Mg2MnGaN4 in #31, neutral N vacancy defect (Vac_N) (site 3 of 3), 32-site supercell / PBEsol+DMFT / largest persistent d-electron local moment in the paramagnet: 2.868 μB / largest instantaneous d-shell magnetic moment: 3.146 μB
(001)-oriented Ti6Co5Cu surface in #71, slab thickness = 12.5 Å / r²SCAN (remark: doubtful) / net spin moment: 0.1 μB/atom